When a Zr atom (in C4H12N2Zr; bonded to 2 N, and to 3 O of the surface) of the adsorbed product of the step O-H* + O-Zr(NMe2)3* → (O)2Zr(NMe2)2* + HNMe2 (earlier: Zr(NMe2)4 binds at O-H and loses NMe2 as HNMe2) on hexagonal La2O3(0001) hydroxylated to 10.0 OH groups/nm² (coverage 0.83 per nm²) is calculated with r²SCAN on r²SCAN+rVV10 geometries (remark: one of several forms of this termination; the surface is metastable, as it has a lower form; the product may have lower forms; a little less sure, as it converged slowly), the final-state Bader charge of Zr, including the core-hole charge is 2.46 e and the Bader electrons gained by the adsorbate upon core-hole creation (overestimates the charge transfer) is 0.53. We ran r²SCAN on r²SCAN+rVV10 geometries on a Zr atom (bonded to 4 N, and to O of the surface) of intact adsorbed Zr(NMe2)4 on 4H-SiC(0001), with one OH on each top Si atom (coverage 1.02 per nm²) (remark: an idealized termination; at best metastable, as a reacted form is lower) and found that its Bader charge on Zr in the ground state is 2.37 e, its final-state Bader charge of Zr, including the core-hole charge is 2.27 e and its Bader electrons gained by the adsorbate upon core-hole creation (overestimates the charge transfer) is 0.14. When a Zr atom (bonded to 5 O at 2.03 to 2.33 Å and 1 H at 2.11 Å; bonded to the added H; 3.0 Å into the orthorhombic Hf0.5Zr0.5O2 from the electrode's outer plane that the polarization points away from) at interstitial H (1.5 Å into the orthorhombic Hf0.5Zr0.5O2 from the electrode's outer plane that the polarization points away from) in a stack of orthorhombic-phase Hf0.5Zr0.5O2 layer contacted on both sides by tungsten (001) is calculated with r²SCAN (remark: one small model of the interface), the Bader charge on Zr in the ground state is 2.40 e and the number of electrons gained by the core-ionized atom in bands within ~1 eV of EF is 0.92. We ran r²SCAN on r²SCAN+rVV10 geometries on a Zr atom (in Cl3Zr; bonded to 3 Cl, and to 2 O of the surface) of reacted ZrCl4 (split into Cl3HOZr (with OH from the slab, on O) and Cl (on Ge)) on Ge(100)-(2×1):H,OH with one of each on every dimer and all OH along the same edge of the row (coverage 0.78 per nm²) (remark: other products may be lower; less sure, as electrons probably drifted into a level that the hole pulls down) and found that its final-state Bader charge of Zr, including the core-hole charge is 2.42 e and its Bader electrons gained by the adsorbate upon core-hole creation (overestimates the charge transfer) is 0.43.